{"formula": "am-HfO2 with a surface F concentration of 6.7 at./nm²", "case": "Cl atom (bonded to B, and to Hf of the surface; Cl-B 1.97 Å, Cl-surface Hf 2.62 Å) of intact adsorbed BCl3, adsorption density 0.84 nm⁻²", "xc": "r²SCAN ΔSCF on r²SCAN+rVV10 geometries", "remark": "its lab check passed, but had no case like this; one small patch, and a learned potential made the glass; the surface is metastable, as it has a lower form", "Cl 2p3/2 core-level binding energy (CLBE, from the surface's pre-adsorption vacuum level, aligned to one measured peak) [eV]": 205.10}
{"formula": "pristine (001) facet of monoclinic-phase ZrO2", "case": "ordered monolayer of the amine C8H19N (R-NH2 → RNH2*, R = octyl), molecular coverage 3.73 nm⁻², 1 per periodic cell", "xc": "rev-vdW-DF2", "remark": "this kind of calculation missed its lab check; such changes were mostly too negative; the surface may rebuild to a lower form", "ΔΦ (vacuum level shift, no band bending) [eV]": -2.33}
{"formula": "bare β-Si3N4 (0001) surface", "case": "C atom (bonded to 3 H and N; C-N 1.50 Å) of intact adsorbed Ta(NMe2)5, adsorption density 0.67 nm⁻²", "xc": "HSE06 ΔSCF on r²SCAN+rVV10 geometries", "remark": "not checked against measurements; the surface is metastable, as it has a lower form; at best metastable, as a reacted form is lower", "core-level C 1s binding-energy shift relative to C bonded to 3 H and N in gaseous Ta(NMe2)5 [eV]": -0.29}
{"formula": "Ta–O bond cleavage in TaO(OH)2-OTaO(OH)2 (a cluster model of Ta2O5) by F⁻ in aqueous solution", "case": "no further explicit waters, etchant at 1 mol/L, a path on which the metal first binds the new group", "xc": "ωB97M-V/SMD//B3LYP-D4", "remark": "this method missed its lab check; includes the metal's uptake of water; the metal may hold too few waters; with so few waters the separated reactants lie too high, so the etchant seems too reactive; forms with a further bridge, which can be much lower, were left out", "free energy of the pre-reaction complex with respect to the isolated reactants at 25 °C [kJ mol⁻¹]": -49.9, "ΔG of TS1 for Ta-F bond formation at 25 °C with respect to the separate reactants [kJ mol⁻¹]": -40.0, "relative Gibbs energy ΔG of the intermediate (bond uncleaved, incoming non-water group bound to the metal, 25 °C, separated reactants as zero) [kJ mol⁻¹]": -120.0, "Gibbs energy of the Ta–O cleavage transition state (TS2) at 25 °C measured from the reactants at infinite separation [kJ mol⁻¹]": -37.1, "Gibbs free energy of the product complex relative to the separated reactants at 25 °C [kJ mol⁻¹]": -39.1}